Calculated properties

formula & space group & system & method & remark & result \\
\hline
tetraarsenic tetraselenide & No. 14 & - & r²SCAN+rVV10 & - & elongation ratio of the Wulff shape 1.12; flatness of the minimum-surface-energy crystal shape 1.03; Wulff area ratio A$_{hkl}$/A$_{total}$ for the dominant form 20 %; E$_{f}$ of a 5 nm nanoparticle -0.068 eV per atom \\
YPt8P2 & C2/m & (001) surface & r2SCAN meta-GGA & - & vacuum work function 5.19 eV \\
ThAuAl$_{2}$ & No. 63 & (0 2 1)-oriented surface & r2SCAN meta-GGA & - & specific surface energy 1.21 J/m2 \\
Ba$_{2}$ZnSe$_{3}$ & No. 62 & - & a fit to the RPA's screening (on r²SCAN's bands) & - & inverse screening length μ 1.20 Å⁻¹ \\
Ni$_{13}$In$_{9}$ & No. 12 & (0 2 3)-oriented surface & RPBE & - & RPBE molecular adsorption energy of N$_{2}$ -0.40 eV \\
Y$_{4}$CS$_{3}$ & No. 139 & - & r2SCAN meta-GGA & - & elongation ratio of the Wulff shape 1.24; flatness of the minimum-surface-energy crystal shape 1; Wulff area ratio A$_{hkl}$/A$_{total}$ for the dominant form 61 %; weighted surface energy γ̄ (Wulff shape) 0.77 J/m2; E$_{f}$ of a 5 nm nanoparticle -1.742 eV per atom; sphericity of the Wulff shape 0.83 \\
LaRuSi$_{3}$ & No. 107 & P in dilute solid solution & r2SCAN meta-GGA & - & P solution enthalpy -0.87 eV; dissolution energy of phosphorus at saturation 0.94 eV; ΔV$_{rel}$(P) 0.0 Å³; change in heat of solution ΔH$_{sol}$ on going from the elemental reference to saturation 1.82 eV \\
Zr$_{4}$SiC$_{2}$ & No. 63 & - & r²SCAN+rVV10 & - & net spin moment 0.00 Bohr magnetons per atom \\
SrIrAl$_{4}$Si$_{2}$ & No. 123 & (1 0 3)-oriented surface & r2SCAN meta-GGA & - & specific surface energy 1.15 J/m2 \\
ZrVO$_{4}$ & No. 13 & - & r²SCAN+U+rVV10 & - & largest atomic magnetic moment 0.77 μB; magnetization 0.00 T; min(E$_{non}$-FM) − E$_{FM}$ -1 meV per magnetic atom \\
BaCaCu & No. 63 & - & r²SCAN+rVV10 & - & E$_{form}$ -0.02 eV per atom \\
CaY$_{2}$Ge$_{4}$O$_{12}$ & No. 125 & (1 1 1)-oriented surface & r2SCAN meta-GGA & - & specific surface energy 1.24 J/m2 \\
LaOS & No. 64 & (1 0 0)-oriented surface & r2SCAN meta-GGA & may be polar & specific surface energy 1.78 J/m2 \\
ZrFeSi2 & Cmce & - & r2SCAN meta-GGA & - & mass per unit volume 5.88 g/cc; formation energy with respect to competing phases 32 meV/atom; atomization energy per atom 5.53 eV per atom; DOS(E$_{F}$) 0.46 per eV per atom \\
ScSe$_{2}$S & No. 11 & - & r²SCAN+rVV10 & - & E$_{form}$ -1.18 eV per atom \\
Ca$_{16}$Bi$_{31}$SbO$_{64}$ & No. 8 & - & r²SCAN+rVV10 & - & E$_{form}$ -1.90 eV per atom \\